Computed values

| Formula | System | Method | Remark | Result |
|---|---|---|---|---|
| amorphous Ba2Lu2O5 on GaN | - | DFT-r2SCAN | a learned potential made the glass | gate insulator density ρ_ins 6.746 g/cm^3; ε∞ of the gate dielectric 3.490 |
| monoclinic Al2O3(100) covered by Ca(110) | - | r2SCAN+rVV10 | - | shortest distance across the interface 2.47 angstrom; interface dipole 0.58 eV |
| MoSi2N4 on SnS | - | r2SCAN+rVV10 with HSE06 band edges | this method failed a lab check: barrier for holes | valence band offset Ev(SnS) − Ev(MoSi2N4) 0.981 eV |
| crystalline CuNi on amorphous HfO2 with 7 O/nm² between them | - | DFT-r2SCAN | a learned potential made the glass | work function of the separated electrode 6.258 eV; work of separation with slabs frozen at the interface geometry 2.210 J m-2 |
| MoSi2(001)/BaTe(100) interface | - | r2SCAN+rVV10 with HSE06 band edges | this method failed a lab check: a barrier's change between two metals on one substrate | electron barrier height 0.80 eV; hole barrier height 1.25 eV |
| Si(100) with a RhSi overlayer, with segregated O | - | DFT-r2SCAN | - | interface energy E_int 0.53 J m-2 |
| H-terminated diamond(110) with an Y2C overlayer | - | DFT-r2SCAN | - | interface energy E_int 0.34 J m-2 |
| Ga0.9Sn0.1O1.55/GaN interface | - | dielectric-dependent PBE0 | a learned potential made the glass | computed electronic band gap of the insulating layer 4.338 eV |
| orthorhombic CaSnO3(001) covered by Zr5Al3C(10-10) | - | r2SCAN+rVV10 | this method failed a lab check: work of separation | work of interfacial separation 3.45 J m-2 |
| Pd dopant on the interfacial Ti site of the TiSi(010)/Si(110) contact | 1.59×10¹⁴/cm² | DFT-r2SCAN | another sort of site lies lower; a nearly equal site gives another shift; the contact is strongly strained; an idealized interface; this method failed its lab check | interstitial energy in the silicon interior with respect to the main interface site 1.29 eV; energy on the substitutional site in the first atomic layer of Si relative to the main interface site -0.78 eV; E_rel (Ti site, TiSi atomic layer 2, main interface site = 0) 0.00 eV; energy on the Ti site in the third TiSi atomic layer relative to the main interface site 0.52 eV; E(Ti site, bulk TiSi) − E(main interface site) 0.75 eV |
| Nb(110) on LiNbO3(11−20) (lithium niobate structure) | - | r2SCAN+rVV10 | - | interfacial separation 1.30 angstrom |
| Si(110) with a MgCu2 overlayer | - | r2SCAN with HSE06 band edges | this method failed its lab check | electron barrier height 0.51 eV; hole barrier height 0.61 eV |